DFT (r2SCAN) predicts that the (010) ZrCuGaSe$_3$ surface in Cmcm, no. 63 (film thickness 13.4 Å) has an electron affinity of 4.1 eV.

optPBE-vdW predicts that the (100) surface of ScRhCoSi2 in I-4m2 (3.8 Å film) has a mean density of states in a window of roughly ±0.2 eV centred on E$_F$ of 0.831 states/eV per atom.

DFT (PBEsol) gives Pt incorporated on the Mo sublattice (PtMo) in WC-type MoC (substitution level 1/18) an energy of substitution of 2.9 eV.

MACE-MPA-0 (machine-learned potential) predicts that Ge incorporated on the Bi sublattice (GeBi) (site 1 of 2) in KNaMg$_2$Bi$_2$ in P4mm, no. 99 (substitution level 1/8) has an energy of substitution of 0.9 eV.

DFT (r2SCAN) predicts that Yb$_4$H$_4$BrCl$_3$ in I4mm, no. 107 has a formation energy from the elements of -1.7 eV atom⁻¹.

DFT (PBEsol) gives Au$_3$Sn$_2$Sb$_2$ in C2/m, no. 12 (remark: without LO-TO splitting) a highest-frequency Γ mode without LO–TO splitting of 152 1/cm.

HISS gives Co incorporated on the Zn sublattice (CoZn) in ilmenite-type ZnGeO$_3$ in R$\bar{3}$, no. 148 (x_Co = 12.5%) a theoretical widest band gap in the vicinity of the Fermi level of 5.280 eV, a theoretical E$_{gap}$ (HOMO-LUMO) of 5.280 eV, a total magnetic moment per cell of 3 μB and a highest spin moment of any atom of 2.695 μB.

HISS gives the (101) V$_8$Cr surface in I4/mmm, no. 139 (film thickness 11.1 Å) a work function φ of 3.6 eV.